Simulation summary

DFT-r2SCAN predicts that the (102) surface of La3PtSn in Pnma has a work function of 3.10 eV.